{"compound": "amorphous phase of In-Ga-Zn-O with 1:1:2 cation stoichiometry", "system": "Zn atom (bonded to 3 O and 1 H; to 4 O without the defect; 1.69 Å from the defect) at an O vacancy holding one H (charge -1; as H on metal; the missing O was bonded to 1 In, 1 Ga and 2 Zn; nearest metals Zn at 1.9 Å, Zn at 1.9 Å, In at 2.5 Å, Ga at 2.9 Å and In at 3.4 Å)", "method": "r²SCAN", "remark": "such values missed their lab check; a learned potential made the glass; it may ionize in a larger cell; metals trap two of the electrons, and in HSE06 such forms are almost never as stable as charge +1; includes a lasting rearrangement of the glass", "C_Q(⁶⁷Zn) [MHz]": -13.1, "electric field gradient asymmetry parameter": 0.77}